Simulation summary

TM predicts that trigonal CoCu₉Sb₂ (P-3m1, #164) (remark: doubtful: it includes the strain energy of another functional's geometry) has a ΔE_mix vs. Pm-3m Cu₃Sb and Pm-3m Cu₃Co of 56.24 meV per atom.